First-principles data

DFT-HSE06 run on interstitial O in amorphous InGaZnO4 (cooled at 270 K/ps), at a site where it rests at charge 0 as a peroxide ion, with O bonded to In at 2.16 Å, In at 2.19 Å, Zn at 2.37 Å, and O bonded to Zn at 1.96 Å, Zn at 2.06 Å, Fermi level at the conduction band minimum, against ½O2 (remark: a learned potential made the glass; not checked against measurements, and a related check on crystals missed; a single hole may be bound too weakly; one site in one model; a lower form of another sort isn't counted) finished: formation energy (charge -1) = 0.34 eV
transition-state theory on optB88-vdW//r2SCAN+rVV10 run on amorphous SiO2 with 4.1×10¹⁴ OH/cm², tricarbonyl(trimethylenemethane)ruthenium adsorbed on a full inhibitor layer of benzotriazole (bound by benzotriazole + OH* → C6H4N3* + H2O; 2.1 per nm²), less one molecule per cell,, 1.45 nm² of surface per supercell (remark: not checked against measurements; one patch of a glass that a learned potential made; the reference layer relaxed to a lower form; the slab has a lower form; with estimated vibrations) finished: Arrhenius activation energy of molecular desorption (250 °C) = 0.83 eV, log10 of the rate constant of molecular desorption in s⁻¹ (150 °C) = 7.6, log10 of the rate constant of molecular desorption in s⁻¹ (250 °C) = 9.5, log10 of the rate constant of molecular desorption in s⁻¹ (350 °C) = 10.8